Simulation summary

K2NiF4-type Ca2GeO4 (space group I4/mmm) was studied in hybrid DFT (HSE06), where its net spin moment equals 0.00 μ_B/atom. triclinic CrNbF6 (space group P-1, #2) was studied in r2SCAN+U, where its theoretical density equals 3.72 g/cm³ and its energy above the lowest-energy combination of other phases equals 30 meV per atom. orthorhombic Rb4CuO2I2 (space group Fmmm, #69) was studied in r2SCAN+rVV10, where its enthalpy of formation equals -1.38 eV/atom. tetragonal CoNi6Pd (space group P4/mmm, #123) was studied in DFT (r2SCAN), where its Js equals 0.88 T. Within DD-r2SCANH with spin-orbit coupling, triclinic Pb7Th3Si6O25 (space group P1, #1) is found to have a DD-r²SCANH direct–fundamental gap difference Eg,dir − Eg of 0.22 eV. Within DFT (r2SCAN), Y5Mo2O12 (space group C2/m) is found to have a largest site-resolved magnetic moment of 0.22 μB, a Js of 0.00 T and an energy advantage of parallel spin alignment over the best alternative arrangement of -3 meV per magnetic atom. rhombohedral Li4Eu3GeAs2 (space group R-3m, #166) was studied in r2SCAN+rVV10, where its enthalpy of formation equals -0.90 eV/atom. Within RPBE against the same structure, cubic Ti2WAl (space group Fm-3m, #225) (compare: structure) is found to have an E − E_ref (RPBE, ref: lower-energy structure in the trial report) of 32 meV per atom.